First-principles data

Within LDA, the (001) surface of LaYO3 (lanthanum yttrium oxide) (C2/m) (17.2 Å film) is found to have an E_vac − E_VBM of 5.3 eV.
Within HSE03, the (11-20) surface of RbAsF6 (R-3) (3.9 Å film) is found to have an E_vac − E_VBM of 10.8 eV.